Computed values

K1 Li2 P1 in R3m, no. 160 | PET-OMat-S+D3(BJ) (machine-learned potential) | V/N 22 A^3/atom
Hf1 P2 Pd2 in P-3m1, no. 164 | SevenNet-0 (machine-learned potential) | enthalpy of formation -0.9 eV/atom
MgTiIrGa in F-43m | DFT-PBEsol | average electron effective mass 0.89 m_0
Al3 Nb2 Pt1 in Cmmm, no. 65 | PET-OMat-S (machine-learned potential) (remark: without LO-TO splitting) | maximum zone-center phonon frequency (no LO-TO splitting) 334 cm^-1
GeSi5 in Imm2, +1% uniaxial strain along [001] | DFT-PBEsol | a 3.857 Å | cell length b 11.56 Å | lattice constant c 5.518 Å | density ρ 2.876 g cm⁻³ | average nearest-neighbor distance 2.360 Å | shortest Ge–X distance (X in the first shell) 2.392 Å
As2 Bi1 P1 S6 in Pm, no. 6 | DFT (LDA) (remark: doubtful: it includes the strain energy of another functional's geometry) | enthalpy of formation -0.2 eV/atom
Br1 I1 Na4 O1 in I4mm, no. 107 | MACE-MPA-0 (machine-learned potential) (remark: without LO-TO splitting) | maximum zone-center phonon frequency (no LO-TO splitting) 360 cm^-1
Ag1 V1 in P4/nmm, no. 129, at 16 GPa | DFT (LDA) | V/N 13 A^3/atom
ordered Ca₀.₅Sr₀.₅Se₀.₅Te₀.₅ in R3m, no. 160 | DFT-PBEsol | static dielectric constant 12
copper metasilicate (CuSiO₃) in Pmma, no. 51 | B1WC (remark: not the ground state) | magnetic moment 0.2 μB per atom
Mo1 Ni1 Ru1 in P-6m2, no. 187 | DFT-HSE06 | Debye temperature ΘD from the average sound velocity 304.5 K
Zr3Te in Pm-3m | DFT-r2SCAN | density ρ 7.611 g cm⁻³ | average nearest-neighbor distance 3.140 Å | a 4.440 Å | mean distance between the zirconium site and the 12 closest atoms 3.140 Å